DFT results

According to HSE06, the (001) face of orthorhombic Ti6AuGa5 (Immm) (d_slab = 17.7 Å) has a work function of 4.16 eV. According to HSE06, the Cu_V defect in scheelite-type scandium vanadate (1 out of 10) has an a-axis lattice constant of 4.863 Å, a lattice parameter c of 10.61 Å, an avg. dopant–NN distance (4 neighbors) of 1.873 Å and a volumetric strain based on volume per atom of 0.771 %. According to HSE06, the neutral V_Cd defect (site 6 of 7) in monoclinic Cd7SnS2Se6 (Cm) (32 atoms per supercell) has a calculated energy separation between the highest filled and lowest empty states of 0.000 eV. According to r2SCAN, the (0001) surface of Au2Ga2Sn (P63/mmc) (19.1 Å film) has a work function of 4.18 eV. At the HSE06 level, the (110) surface of Sc4AgZn5 (P4/mmm) (9.3 Å film) (remark: doubtful: it includes the strain energy of another functional's geometry) shows a surface energy of 1.29 J m⁻². At the HSE06 level, the (11-20) surface of Ti2TaMo3 (P3m1) (4.5 Å film) shows a calculated band-gap energy of 0.00 eV. At the CAM-B3LYP level, the In_Sr defect in tetragonal Sr4GeS5 (I4) (1 out of 16) (remark: doubtful: the cells may differ in a second way, such as a distortion that only some of them made, so their differences needn't come from the stated change) shows a calculated widest DOS gap near the Fermi level EF of 3.696 eV and a calculated energy separation between the highest filled and lowest empty states of 3.696 eV. According to r2SCAN, the (110) face of cubic Ba2SrSeO6 (Fm-3m) (d_slab = 11.8 Å) has a calculated smallest valence-to-conduction band gap at the same k-point of 2.350 eV.